With HSE06 on r2SCAN geometries, we obtain for Se-substituted cubic BN (F-43m) ([Se] = 5.3×10²¹ cm⁻³, 6.25% of N sites) (regularly spaced neutral dopants, constrained to the pristine r2SCAN cell, no SO coupling) (remark: not checked against measurements) a shift on doping of the lowest level into which the valence band edge splits of -1.389 eV, a spectral weight of the lowest level into which the valence band edge splits of 15 %, a shift on doping of the second-lowest level into which the valence band edge splits of 0.337 eV and a spectral weight of the second-lowest level into which the valence band edge splits of 81 %.
With LAK on r2SCAN geometries, we obtain for 4H-SiC (P63mc) with Pb on 1.56% of the C sites (7.6×10²⁰ cm⁻³) (periodic array of neutral dopants, site beside 4 Si (hexagonal), at the undoped r2SCAN lattice, site symmetry 3m, no spin-orbit coupling) (remark: not checked against measurements; another form is close in energy, and other methods may prefer it) a shift on doping of the lowest level into which the valence band edge splits of -0.133 eV, a spectral weight of the lowest level into which the valence band edge splits of 83 %, a shift on doping of the second-lowest level into which the valence band edge splits of 1.217 eV and a spectral weight of the second-lowest level into which the valence band edge splits of 12 %.